Simulation summary

At the HSE06 level, orthorhombic AlGaAg2Sr (Imm2) (at the lattice parameters of SrAg2GaSn) shows a calculated band gap of 0.00 eV.
According to HSE06, orthorhombic Al4PAs3 (Amm2) has a calculated band gap of 1.97 eV.
According to DD-RSH-CAM+SOC, Cd3ZnTe3S (Pmm2) (+2% uniaxial strain along [001], other dimensions held) has a calculated band gap of 1.31 eV.
At the GW (G₀W₀@PBEsol) level, rhombohedral boron phosphide (BP) (R-3m) shows a calculated band gap of 1.40 eV. When BP (F-43m) is measured, the band gap is 2.0 eV (298 K).